First-principles data

orthorhombic dinickel silicide (Pnma), P on Si's site near Si on Ni's site, replacing one 4c Ni atom whose nearest neighbor is Si at 2.29 Å | GGA-PBEsol (remark: not checked against measurements) | formation energy referenced to P_Ni, for the Wyckoff 4c Ni site with nearest-neighbor Si at 2.29 Å: -0.30 eV